DFT results

GaCdCrF6 (P312)
functional: LDA+U
remark: doubtful: it relaxed to a cell whose proportions differ from the given one's by over 8%
total magnetic moment per atom: 0.3 μB/atom